DFT results

According to HSE06-D3(BJ)//r2SCAN+rVV10, the reaction Si-H* + TaCl5 → Si-TaCl4* + HCl (ligand exchange on a hydrogen-ended surface) on Si(100)-(2×1), with one H on each dimer atom (1.18 nm² cell) (remark: not checked against measurements) has an activation barrier (from the adsorbed state) of 1.26 eV, a transition-state energy (relative to the separated reactants) of 0.26 eV, a reverse barrier (from the adsorbed products) of 0.25 eV and an overall barrier (largest rise from any state to a later one, desorption included) of 1.26 eV. According to r2SCAN+rVV10, the reaction SiH2Cl2(g) → SiH2Cl* + Cl* (dissociative adsorption; SiH2Cl goes to the Ge atom and Cl to the Si atom) at the two atoms of one dimer (bare Si and bare Ge) on otherwise H-saturated Si(001)(2×1) (surface cell area 2.36 nm²) (remark: this method missed its lab check on barriers) has an activation barrier (from the adsorbed state) of 0.12 eV, a transition-state energy (relative to the separated reactants) of -0.31 eV, a reverse barrier of 1.79 eV and an overall barrier (largest rise from any state to a later one) of 0.12 eV. At the HSE06-D3(BJ)//r2SCAN+rVV10 level, the etch step (*O)3SiF + HF(g) → (*O)2SiF2 + *OH (HF breaking the Si-O back bond, with a neighbouring group of the surface as the proton's relay) on α-cristobalite SiO2(101) with 4.9 single silanols per nm² (1.63 nm² cell) (remark: r2SCAN+rVV10 missed its lab check on barriers) shows an activation barrier (from the adsorbed state) of 1.96 eV, a transition-state energy (relative to the separated reactants) of 1.34 eV and a reverse barrier of 0.99 eV. According to HSE06-D3(BJ)//r2SCAN+rVV10, the reaction Br* + H* → HBr(g) (recombinative desorption) at an atom of a step's edge and the lower terrace's nearest (Si-Br and C-H) on stepped 4H-SiC(000-1) surface with bilayer steps, H-terminated except at the reaction site (surface cell area 2.62 nm²) (remark: r2SCAN+rVV10 missed its lab check on barriers; a spin crossing wasn't calculated) has an activation barrier of 4.34 eV. According to optB88-vdW//r2SCAN+rVV10, the reaction N-H* + Mo(NtBu)2(NMe2)2 → N-Mo(NtBu)2(NMe2)* + HNMe2 (Mo(NtBu)2(NMe2)2 = bis(tert-butylimido)bis(dimethylamido)molybdenum) at a full inhibitor layer of acetic acid (bound by AcOH + NH2* → C2H3O2* + NH3; 4.3 per nm²) on amorphous Si3N4 with surface densities of 4.3 NH2 and 4.3 NH per nm² (1.16 nm² surface unit cell) (remark: not checked against measurements; an unconfirmed saddle; crowded by its periodic images; its edge-sharing tetrahedra may be unusually reactive; one patch of a glass that a learned potential made; the slab has a lower form) has an activation barrier (from the adsorbed state) of 2.22 eV. According to HSE06-D3(BJ)//r2SCAN+rVV10, the reaction Si2H5* → SiH* + SiH4(g) (elimination from an adsorbed fragment; the group's SiH3 leaves with one of its own H atoms) at two bonded surface atoms (Ge-Si2H5 and Ge-H) on otherwise H-covered Ge(110) (1.36 nm² cell) (remark: not checked against measurements) has an activation barrier of 1.73 eV, a reverse barrier (from the adsorbed products) of -0.03 eV and an overall barrier (largest rise from any state to a later one, desorption included) of 2.08 eV. According to optB88-vdW//r2SCAN+rVV10, the reaction [C2H5S]* + Ru(tmm)(CO)3 → [C2H5S]Ru(tmm)(CO)2* + CO (Ru(tmm)(CO)3 = tricarbonyl(trimethylenemethane)ruthenium) at a full inhibitor layer of ethanethiol (bound by EtSH → C2H5S* + ½ H2; 5.0 per nm²) on bare TiN(100) (1.78 nm² cell) (remark: not checked against measurements; an unconfirmed saddle; its electronic state is in doubt; other bonds change too) has an activation barrier (from the adsorbed state) of 2.05 eV. According to ωB97M-V//r2SCAN+rVV10, the reaction W(CO)6 → W(CO)5* + CO on a-Al2O3 slab with 7.2 surface OH per nm² (1.11 nm² surface unit cell) (remark: r2SCAN+rVV10 missed its lab check on barriers; includes a surface proton's move; one patch of a glass that a learned potential made; other bonds change too; the slab has a lower form) has an activation barrier (from the adsorbed state) of 1.44 eV.